Calculated properties

Q: What does r2SCAN+rVV10 give for KBa2BiI2 (P4/mmm)?
A: The density ρ is 5.39 g/cm³, the formation energy with respect to competing phases is 98 meV atom⁻¹ and the E_coh is 3.32 eV atom⁻¹.

Q: What does DFT-r2SCAN give for the (10-12) surface plane of Ta7Cu3O19 (P6_3/m)?
A: The surface energy is 1.35 J/m².

Task: estimate the DFT-r2SCAN result for Ni3SnGe2 (Immm).
Answer: density ρ 8.25 g/cm³, formation energy with respect to competing phases 14 meV atom⁻¹, E_coh 4.39 eV atom⁻¹ and density of states at the Fermi level 0.32 per eV per atom

Task: estimate the DFT-r2SCAN result for the (110) surface plane of gamma-CuTi.
Answer: surface energy 2.01 J/m²